{"formula": "Sr2YPt4Sn3", "sg": "P-4m2", "xc": "r2SCAN", "⟨q_Bader⟩(Sr) [e]": 1.43, "⟨q_Bader⟩(Y) [e]": 1.65, "⟨q_Bader⟩(Pt) [e]": -1.39, "⟨q_Bader⟩(Sn) [e]": 0.35}
{"formula": "AuZn6Ga", "sg": "P-1", "xc": "r2SCAN", "⟨q_Bader⟩(Au) [e]": -0.87, "⟨q_Bader⟩(Zn) [e]": 0.15, "⟨q_Bader⟩(Ga) [e]": -0.03}
{"formula": "BaSr3Zr4Se12", "sg": "Pm", "xc": "r2SCAN+rVV10", "⟨q_Bader⟩(Ba) [e]": 1.44, "⟨q_Bader⟩(Sr) [e]": 1.53, "⟨q_Bader⟩(Zr) [e]": 2.05, "⟨q_Bader⟩(Se) [e]": -1.19}
{"formula": "Nb2BeB", "sg": "Amm2", "xc": "r2SCAN", "⟨q_Bader⟩(Nb) [e]": 0.82, "⟨q_Bader⟩(Be) [e]": 0.60, "⟨q_Bader⟩(B) [e]": -2.24}
{"formula": "CuScSe2", "sg": "C2/m", "xc": "r2SCAN", "⟨q_Bader⟩(Cu) [e]": 0.41, "⟨q_Bader⟩(Sc) [e]": 1.77, "⟨q_Bader⟩(Se) [e]": -1.09}
{"formula": "Zr5Al", "sg": "P4/mmm", "xc": "r2SCAN", "⟨q_Bader⟩(Zr) [e]": 0.21, "⟨q_Bader⟩(Al) [e]": -0.97}
{"formula": "C14H8N2", "sg": "C2/c", "xc": "r2SCAN+rVV10", "⟨q_Bader⟩(C) [e]": 0.13, "⟨q_Bader⟩(H) [e]": 0.09, "⟨q_Bader⟩(N) [e]": -1.29}
{"formula": "LaScTeO6", "sg": "P-31c", "xc": "r2SCAN", "⟨q_Bader⟩(La) [e]": 2.31, "⟨q_Bader⟩(Sc) [e]": 2.12, "⟨q_Bader⟩(Te) [e]": 3.44, "⟨q_Bader⟩(O) [e]": -1.31}
{"formula": "Ho2NiSn6", "sg": "Cmmm", "xc": "r2SCAN", "⟨q_Bader⟩(Ho) [e]": 1.45, "⟨q_Bader⟩(Ni) [e]": -0.53, "⟨q_Bader⟩(Sn) [e]": -0.39}
{"formula": "LaRhZn3", "sg": "P2_1/m", "xc": "r2SCAN", "⟨q_Bader⟩(La) [e]": 1.39, "⟨q_Bader⟩(Rh) [e]": -0.96, "⟨q_Bader⟩(Zn) [e]": -0.14}
{"formula": "Sr3Cu4Sb4", "sg": "Immm", "xc": "r2SCAN", "⟨q_Bader⟩(Sr) [e]": 1.36, "⟨q_Bader⟩(Cu) [e]": -0.08, "⟨q_Bader⟩(Sb) [e]": -0.94}
{"formula": "RbY2CuS4", "sg": "Cmcm", "xc": "r2SCAN", "⟨q_Bader⟩(Rb) [e]": 0.81, "⟨q_Bader⟩(Y) [e]": 2.02, "⟨q_Bader⟩(Cu) [e]": 0.45, "⟨q_Bader⟩(S) [e]": -1.33}